First-principles data

* Fe<sub>3</sub>Cu in Cmmm, orthorhombic: DFT-r2SCAN resistivity times mean free path along worst axis 14.9 ×10⁻¹⁶ Ω m², spin polarisation of current 66 %
* Y3Mg3Pd2Ag in P-62m: DFT-r2SCAN volume 22.2 Å³ per atom
* FrYCuS3 in Cmcm: r2SCAN+rVV10 quadrupole coupling size (Cu) 33.5 MHz, highest NQR line (Cu) 16.8 MHz
* Sc<sub>4</sub>Cu<sub>3</sub>Ag in P4/mmm, tetragonal: DFT-r2SCAN interband ε2 (3 eV) 8.2, interband ε2 (5 eV) 7.7